Calculated properties

[DFT-r2SCAN] C1 Hf1 Si1 W1 [R3m, no. 160], (0001) biaxial strain, ε = -0.8%: lattice constant a = 3.218 Å, lattice constant c = 18.92 Å, density = 11.82 g/cm³, mean distance to the nearest neighbour = 2.285 Å, shortest distance from W to its first shell of neighbours = 2.153 Å, longest distance from W to its first shell of neighbours = 2.153 Å
[PBE+D3(BJ)] NbW3S7Se [Pm]: lattice constant a = 5.556 Å, lattice constant b = 3.208 Å, lattice constant c = 12.05 Å, density = 7.327 g/cm³, mean distance to the nearest neighbour = 2.422 Å, β of the conventional cell = 90.05 °
[DFT-PBE] ordered Ge₀.₇₅Sn₀.₂₅ [P-4m2, no. 115], uniaxially strained by +2.4% along [110]: lattice constant a = 4.269 Å, lattice constant c = 5.968 Å, density = 5.142 g/cm³, mean distance to the nearest neighbour = 2.577 Å, shortest distance from Ge to its first shell of neighbours = 2.548 Å, longest distance from Ge to its first shell of neighbours = 2.663 Å
[DFT-r2SCAN] AcN (actinium mononitride) [P6₃mc, no. 186]: lattice constant a = 4.288 Å, lattice constant c = 6.269 Å, density = 8.020 g/cm³, mean distance to the nearest neighbour = 2.543 Å